GaAl2 in I4/mmm, no. 139 (+1.6% uniaxial strain along [100], other dimensions held) was studied in PBEsol (remark: doubtful: the k-mesh, or the interpolation on it, may be too coarse), where its mean nearest-neighbor separation equals 2.842 Å, its d_min(Ga–first shell) equals 2.858 Å and its longest Ga–neighbour distance in the first coordination sphere equals 2.972 Å. Within PBEsol, Pt4GeSi3 in Pm (on the lattice of Ni4GeSi3) is found to have a mean nearest-neighbor separation of 2.323 Å and an average of the 10 shortest interatomic distances from the Pt site of 2.487 Å. Within PBEsol, BaCdF2Cl2 in R-3m, no. 166 (remark: doubtful) is found to have a mean nearest-neighbor separation of 2.469 Å, a lattice constant c of 20.19 Å and an average of the 2 shortest interatomic distances from the Cd site of 2.372 Å. Within PBE+D3(BJ), BaSiN2 in R3m, no. 160 (on the lattice of PbSiN2) is found to have a mean nearest-neighbor separation of 1.916 Å and an average of the 3 shortest interatomic distances from the Ba site of 2.407 Å. Within PBEsol, Ni2AgGe in Fm-3m (on the lattice of Ni2ZnGe) is found to have a mean nearest-neighbor separation of 2.480 Å and an average of the 8 shortest interatomic distances from the Ag site of 2.480 Å. wurtzite HgS in P63mc (on the lattice of CdS) was studied in PBE, where its mean nearest-neighbor separation equals 2.568 Å and its average of the 4 shortest interatomic distances from the Hg site equals 2.571 Å. YScAl2O6 in P-3m1, no. 164 (on the lattice of YLuAl2O6) was studied in PBE, where its mean nearest-neighbor separation equals 1.950 Å and its average of the 6 shortest interatomic distances from the Sc site equals 2.197 Å. Within PBE, PdTeSe in P21/c, no. 14 (+1.6% uniaxial strain along [001], other dimensions held) is found to have a mean nearest-neighbor separation of 2.601 Å, a d_min(Te–first shell) of 2.696 Å and a longest Te–neighbour distance in the first coordination sphere of 2.838 Å. Within r2SCAN, Nb4AsP3 in C2 (+2.4% biaxial strain in the (001) plane, other dimensions held) is found to have a mean nearest-neighbor separation of 2.568 Å, a d_min(Nb–first shell) of 2.554 Å and a longest Nb–neighbour distance in the first coordination sphere of 2.643 Å. ordered GdGe0.5Si0.5 in Amm2, no. 38 (+1.6% biaxial strain in the (001) plane, other dimensions held) was studied in PBEsol, where its mean nearest-neighbor separation equals 2.791 Å, its d_min(Si–first shell) equals 2.589 Å and its longest Si–neighbour distance in the first coordination sphere equals 2.589 Å. Within LDA, ordered In0.5Ga0.5As0.5Sb0.5 in P3m1, no. 156 (+1.6% biaxial strain in the (10-10) plane, other dimensions held) is found to have a mean nearest-neighbor separation of 2.606 Å, a d_min(In–first shell) of 2.636 Å and a longest In–neighbour distance in the first coordination sphere of 2.728 Å. Pb3Sn2S5 in C2/m (+3.38% shear strain between [100] and [010]) was studied in r2SCAN, where its mean nearest-neighbor separation equals 2.820 Å and its longest Sn–neighbour distance in the first coordination sphere equals 3.278 Å. ordered Mg0.5Hg0.25Zn0.25O in P4mm, no. 99 (+3.6% shear strain between [110] and [001]) was studied in PBE, where its mean nearest-neighbor separation equals 2.069 Å, its d_min(Mg–first shell) equals 2.009 Å and its longest Mg–neighbour distance in the first coordination sphere equals 2.148 Å. Li2CuN in P3m1 (+4.5% uniaxial strain along [11-20], other dimensions held) was studied in PBEsol, where its mean nearest-neighbor separation equals 1.978 Å, its d_min(Li–first shell) equals 1.898 Å and its longest Li–neighbour distance in the first coordination sphere equals 2.556 Å. Within PBEsol, a sheet of TeI (-1.5% biaxial strain in its plane) is found to have a mean nearest-neighbor separation of 2.894 Å, a thickness between the outermost atoms of 4.648 Å, a d_min(I–first shell) of 2.778 Å and a longest I–neighbour distance in the first coordination sphere of 3.466 Å. TaWN2 in Imm2, no. 44 (+4.5% shear strain between [100] and [001]) was studied in PBE, where its mean nearest-neighbor separation equals 2.199 Å, its d_min(W–first shell) equals 2.204 Å and its longest W–neighbour distance in the first coordination sphere equals 2.254 Å. Within PBE, YLuAl2O6 in I-42m, no. 121 (on the lattice of LaLuAl2O6) is found to have a mean nearest-neighbor separation of 2.003 Å and an average of the 12 shortest interatomic distances from the Y site of 2.678 Å. Ge2As2S2Te3 in Cm, no. 8 (on the lattice of Ge2Sb2S2Te3) was studied in r2SCAN, where its mean nearest-neighbor separation equals 2.459 Å and its average of the 6 shortest interatomic distances from the As site equals 2.970 Å. Within PBE, Ba2Pb in Pnma, no. 62 (on the lattice of Ba2Sn) is found to have a mean nearest-neighbor separation of 3.553 Å and an average of the 9 shortest interatomic distances from the Pb site of 3.767 Å. In2GaP2Sb in P3m1, no. 156 (+1.5% shear strain between [0001] and [11-20]) was studied in PBEsol, where its mean nearest-neighbor separation equals 2.497 Å, its d_min(P–first shell) equals 2.356 Å and its longest P–neighbour distance in the first coordination sphere equals 2.570 Å. Within LDA, ZrHf3O8 in Cmmm (on the lattice of ZrTi3O8) is found to have a mean nearest-neighbor separation of 1.965 Å and an average of the 6 shortest interatomic distances from the Hf site of 1.974 Å. Within PBEsol, Cs2PbSnBr6 in P4/m (on the lattice of Cs2PbSnI6) is found to have a mean nearest-neighbor separation of 3.274 Å and an average of the 2 shortest interatomic distances from the Br site of 3.085 Å. VTi3Si4 in Pm, no. 6 (on the lattice of HfTi3Si4) was studied in PBE, where its mean nearest-neighbor separation equals 2.520 Å and its average of the 7 shortest interatomic distances from the V site equals 2.642 Å. Within PBE+D3(BJ), ordered MoS1.5Se0.5 in P3m1, no. 156 (+3.6% uniaxial strain along [11-20], other dimensions held) is found to have a mean nearest-neighbor separation of 2.419 Å, a d_min(S–first shell) of 2.395 Å and a longest S–neighbour distance in the first coordination sphere of 2.429 Å.